nickel nitride (Ni3N2) (R-3c) / MN15-L / near-Fermi-level density of states (DOS, window half-width ≈ 0.2 eV): 1.052 states/eV per atom
BaTeSe2 (P4mm) / BEEF-vdW (remark: doubtful: the k-mesh, or the interpolation on it, may be too coarse) / near-Fermi-level density of states (DOS, window half-width ≈ 0.2 eV): 0.032 states/eV per atom
Pd-Mn-Ga compound Pd2MnGa (Fm-3m), at 5 GPa / r2SCAN / magnetic moment per atom: 1.09 Bohr magnetons per atom
Pt4Pd4Ga (I4/mmm) / AM05 / calculated band-gap energy: 0.00 eV
barium sodium aluminum fluoride (BaNaAlF6) (P312), at 1.5 GPa / G0W0+BSE / E_b (lowest direct exciton): 1.770 eV / excitation energy of the lowest-lying bright excitonic state: 9.875 eV / refractive index n at 589 nm with electron-hole interaction: 1.381
La-Cr-Rh compound LaCrRh6 (P4/mmm) / r2SCAN / formation enthalpy: -0.16 eV per atom
In2Al4As5P (P3m1) / WC / V/N: 24.1 Å³/atom
NaLa2TlSe3S (C2/m), C2/m ordering, 42% unlike pairs / HSE06 / V/N: 30.3 Å³/atom
A-type Pu2O3, uniaxial [11-20] strain of +3.6% / PBEsol / magnetic moment per atom: 2.00 Bohr magnetons per atom
W-Ru-Co compound W2Ru7Co (P3m1) / PBEsol / magnetic moment per atom: 0.04 Bohr magnetons per atom
vanadium rhodium telluride (VRhTe) (F-43m) / HSE06 / magnetic moment per atom: 0.67 Bohr magnetons per atom
Ca2ZnWO6 (Fm-3m) / r2SCAN (remark: doubtful) / average electron effective mass: 1.77 m_0